DFT results

## Ti2Pd3Cu2 [C2/m]
r2SCAN results
L* (CIELAB colour): 79
a*: -1
b*: 2
C*ab: 2

## Ti₂ZnGa intermetallic [Fm-3m]
r2SCAN results
L* (CIELAB colour): 77
a*: 1
b*: 6
C*ab: 6

## ScNbPt₆ intermetallic [P4/mmm]
r2SCAN results
L* (CIELAB colour): 82
a*: -1
b*: 0.00
C*ab: 1

## Nb3Pd2Cu [P4/mmm]
r2SCAN results
L* (CIELAB colour): 82
a*: 3
b*: 11
C*ab: 11

## Mg₂Pd₅As₂ (magnesium palladium arsenide) [P4/mmm]
r2SCAN results
L* (CIELAB colour): 82
a*: 2
b*: 6
C*ab: 6

## LaPd₃Al₅ intermetallic [Cmcm]
r2SCAN results
L* (CIELAB colour): 77
a*: 5
b*: 9
C*ab: 11

## ZrCo2Cu [P4/mmm]
r2SCAN results
L* (CIELAB colour): 83
a*: 0.00
b*: 1
C*ab: 1

## PdAgAl₂ intermetallic [P4/mmm]
r2SCAN results
L* (CIELAB colour): 79
a*: -1
b*: -1
C*ab: 1

## LiV₂B₆ (lithium vanadium boride) [P6/mmm]
r2SCAN results
L* (CIELAB colour): 82
a*: -4
b*: 14
C*ab: 14

## B2 CdTb
r2SCAN results
L* (CIELAB colour): 75
a*: 1
b*: 2
C*ab: 2

## RhPtAuIn intermetallic [Pmmm]
r2SCAN results
L* (CIELAB colour): 80
a*: 1
b*: 5
C*ab: 5

## Y₆RuGa₂ intermetallic [P-62m]
r2SCAN results
L* (CIELAB colour): 73
a*: 0.00
b*: -2
C*ab: 3

## VWNiIr intermetallic [Pmmm]
r2SCAN results
L* (CIELAB colour): 84
a*: -1
b*: 2
C*ab: 2

## Ti₈CuC₄ (titanium copper carbide) [C2/m]
r2SCAN results
L* (CIELAB colour): 70
a*: 5
b*: 0.00
C*ab: 5

## LaAg2Al4Si [P4/nmm]
r2SCAN results
L* (CIELAB colour): 78
a*: 1
b*: -1
C*ab: 1

## AgZn6Ga12 [R-3]
r2SCAN results
L* (CIELAB colour): 92
a*: 0.00
b*: 1
C*ab: 1

## Ba₉Sn₃N₂ (barium tin nitride) [P-3m1]
r2SCAN results
L* (CIELAB colour): 74
a*: 0.00
b*: 10
C*ab: 10

## Sc3Zn4Ge4 [C2/m]
r2SCAN results
L* (CIELAB colour): 78
a*: -1
b*: -1
C*ab: 2

## Y2Ni3 [Cmce]
r2SCAN results
L* (CIELAB colour): 82
a*: -1
b*: 5
C*ab: 5

## Sr₃Al₂Ge₄ (strontium aluminum germanide) [C2/m]
r2SCAN results
L* (CIELAB colour): 69
a*: 0.00
b*: -4
C*ab: 4

## BaPdH4 [Cmcm]
r2SCAN results
L* (CIELAB colour): 66
a*: -1
b*: 23
C*ab: 23

## Sc₃PtSn₃ intermetallic [C2/m]
r2SCAN results
L* (CIELAB colour): 74
a*: -2
b*: 1
C*ab: 2

## RhPtSb₂ (rhodium platinum antimonide) [P-3m1]
r2SCAN results
L* (CIELAB colour): 81
a*: -1
b*: 12
C*ab: 12

## Pd₅InSe₂ (palladium indium selenide) [I4/mmm]
r²SCAN+rVV10 results
L* (CIELAB colour): 82
a*: 2
b*: 3
C*ab: 3

## CaV₂As₂ (calcium vanadium arsenide) [I4/mmm]
r2SCAN results
L* (CIELAB colour): 69
a*: 2
b*: -2
C*ab: 3

## Sr3Ge2Si2 [C2/m]
r2SCAN results
L* (CIELAB colour): 69
a*: -1
b*: -2
C*ab: 2

## Ca₂Au₇Ge (calcium gold germanide) [P-4m2]
r2SCAN results
L* (CIELAB colour): 80
a*: 4
b*: 11
C*ab: 12

## Sr₄MgNb₃O₁₂ (strontium magnesium niobium oxide) [Im-3m]
r2SCAN results
L* (CIELAB colour): 39
a*: -1
b*: -8
C*ab: 8

## Cu2Cd Laves phase [P63/mmc]
r2SCAN results
L* (CIELAB colour): 90
a*: 4
b*: 10
C*ab: 10

## Cu₂Se₂H [C2/m]
r²SCAN+rVV10 results
L* (CIELAB colour): 44
a*: -4
b*: -11
C*ab: 11

## Pd₃Au₂In₃ intermetallic [P6₃/mcm]
r2SCAN results
L* (CIELAB colour): 81
a*: 4
b*: 7
C*ab: 8

## MoSi2-type Ti2Zn [I4/mmm]
r2SCAN results
L* (CIELAB colour): 81
a*: 0.00
b*: 6
C*ab: 6